Computed values

hexagonal gallium nitride, Mn_{Ga}, defect charge +2, spin magnetic moment 2 μB | r2SCAN | minimum principal value of the onsite force-constant tensor Φii of the manganese atom: 26.3 eV/Å² | intermediate principal value of the onsite force-constant tensor Φii of the manganese atom: 27.8 eV/Å² | maximum principal value of the onsite force-constant tensor Φii of the manganese atom: 27.8 eV/Å²
bixbyite indium oxide, Mn_{In}, site In (C2), q = +2, 2 unpaired spins | PBEsol | minimum principal value of the onsite force-constant tensor Φii of the manganese atom: 17.8 eV/Å² | intermediate principal value of the onsite force-constant tensor Φii of the manganese atom: 25.0 eV/Å² | maximum principal value of the onsite force-constant tensor Φii of the manganese atom: 25.8 eV/Å²
zincite (zinc oxide), Mn_{Zn}, defect charge +1, spin magnetic moment 4 μB | r2SCAN | minimum principal value of the onsite force-constant tensor Φii of the manganese atom: 9.5 eV/Å² | intermediate principal value of the onsite force-constant tensor Φii of the manganese atom: 13.3 eV/Å² | maximum principal value of the onsite force-constant tensor Φii of the manganese atom: 17.9 eV/Å²